First-principles data

Li₂ZnGeO₄ [Pc, monoclinic]; r2SCANh (remark: without LO-TO splitting); highest Γ-point phonon frequency: 768 cm-1